| crystal | space group | method | remark | formation energy [eV per atom] |
|---|---|---|---|---|
| W₂MoTiSi₅ | Cm | PET-MAD-S 1.6 (machine-learned potential) | - | -0.31 |
| Ga₂AlInAsBi₃ | Cm | r2SCAN+SOC | doubtful: it includes the strain energy of another functional's geometry | -0.08 |